DFT results

When S on Sb's site in Al8SbAs7 [F-43m] (an ordered alloy) is calculated with DD-RSH-CAM, the closest sulfur–aluminum distance, charge state +1 is 2.45 Å and the displacement of S from the lattice site in charge state +1 is 0.01 Å.